{"compound": "HfNiP", "space_group": "Pnma", "system": "Y substituting for Hf, 1 in 8", "method": "N12", "remark": "doubtful: it includes the strain energy of another functional's geometry", "substitutional energy [eV]": 0.5}
{"compound": "ZrAuGe2", "space_group": "P4/nmm", "system": "(100) surface, 13.6 Å film", "method": "DFT-r2SCAN", "E_vac − EF [eV]": 4.5}